Calculated properties

Calculations on N-site S in Hf3O3N2 (Cmcm) with r2SCAN with HSE06 band edges yield an emission bandwidth at 300 K for hole capture by a center of charge -1 of 0.56 eV.

Calculations on Ta-site W in NbTaLi2O6 (R3) with r2SCAN with HSE06 band edges (remark: further charges may be stable) yield an emission bandwidth at 300 K for hole capture by a center of charge 0 of 0.59 eV.

With r2SCAN with HSE06 band edges, we obtain for Ti-site Nb in TiMgCu2S4 (I-42m) (remark: further charges may be stable) an emission bandwidth at 300 K for hole capture by a center of charge 0 of 0.26 eV.

Calculations on La on Sr's site in SrTe2F10 (C2/c) with r2SCAN+rVV10 with HSE06 band edges yield an emission bandwidth at 300 K for hole capture by a center of charge -1 of 0.68 eV.

Calculations on a missing Y atom in M-TaYO4 with r2SCAN with HSE06 band edges yield a 300 K emission peak width (FWHM) for capture of a CBM electron by the -2 charge state of 0.69 eV.

Calculations on interstitial O in Ba2Zr7O16 (R-3) with r2SCAN with HSE06 band edges (remark: further charges may be stable) yield a 300 K emission peak width (FWHM) for capture of a CBM electron by the -1 charge state of 0.76 eV.

With r2SCAN with HSE06 band edges, we obtain for a La-on-Ga antisite in GaLa2N3 (C2/c) a 300 K emission peak width (FWHM) for capture of a CBM electron by the +1 charge state of 0.42 eV.

With r2SCAN with HSE06 band edges, we obtain for Te-site Sn in P2Te2O9 (Cc) (site 4a: 0.03 0.47 0.06) (remark: further charges may be stable) an emission bandwidth at 300 K for hole capture by a center of charge -1 of 0.83 eV.

Calculations on Ag on Sc's site in delafossite AgScO2 (R-3m) with r2SCAN with HSE06 band edges yield an emission bandwidth at 300 K for hole capture by a center of charge -2 of 0.55 eV.

With r2SCAN with HSE06 band edges, we obtain for a Zn-on-As antisite in Zn2SrAs2 (P-3m1) an emission bandwidth at 300 K for hole capture by a center of charge -1 of 0.28 eV.

Calculations on F-site O in Hf2Na5F13 (C2/m) (Wyckoff 2d, x = 0, y = 0.5, z = 0.5) with r2SCAN with HSE06 band edges yield a 300 K emission peak width (FWHM) for capture of a CBM electron by the 0 charge state of 0.88 eV.

With hybrid DFT (HSE06), we obtain for N on B's site in h-BN (P63/mmc) (remark: further charges may be stable) a 300 K emission peak width (FWHM) for capture of a CBM electron by the +1 charge state of 0.68 eV.

With r2SCAN+rVV10 with HSE06 band edges, we obtain for Co on Cd's site in CdS (P63mc) (site 2b at 1/3 2/3 0.17) (remark: further charges may be stable) a 300 K emission peak width (FWHM) for capture of a CBM electron by the +1 charge state of 0.25 eV.

With r2SCAN with HSE06 band edges, we obtain for Ti on Ta's site in Li5TaO5 (C2/m) a 300 K emission peak width (FWHM) for capture of a CBM electron by the 0 charge state of 0.78 eV.

With hybrid DFT (HSE06), we obtain for a missing N atom in ordered Ga0.125Al0.875N (Cm) (on the 4b lattice site at 0.15, 0.25, 0.17) (remark: further charges may be stable) an emission bandwidth at 300 K for hole capture by a center of charge 0 of 0.63 eV.

With r2SCAN with HSE06 band edges, we obtain for a missing O atom in AlY3O6 (Cmc2_1) (on the 8b lattice site at 0.16, 0.02, 0.27) an emission bandwidth at 300 K for hole capture by a center of charge +1 of 0.64 eV.